First-principles data

phonons at Γ and the response to a field (r²SCAN+U) gives hexagonal perovskite BaNiO₃ (temperature: 600, bands: hse06, carriers: electrons, doping: 19) an effective energy of the polar optical phonons of 30 meV. r²SCAN predicts that chalcopyrite BeSnP₂ (temperature: 300, carriers: electrons, doping: 19) has an effective energy of the polar optical phonons of 39 meV and a longitudinal modulus used as AMSET input of 153 GPa. r²SCAN predicts that MoO3 (R3) (temperature: 900, carriers: electrons, doping: 19) has an effective energy of the polar optical phonons of 79 meV and a longitudinal modulus used as AMSET input of 64 GPa. r²SCAN gives c-Zr3N4 (I-43d) (temperature: 300, carriers: electrons, doping: 19) an effective energy of the polar optical phonons of 74 meV and a longitudinal modulus used as AMSET input of 339 GPa. r²SCAN predicts that Ca₆Sn₂NF (Fm3̄m) (temperature: 600, carriers: holes, doping: 19) has an effective energy of the polar optical phonons of 25 meV and a longitudinal modulus used as AMSET input of 108 GPa.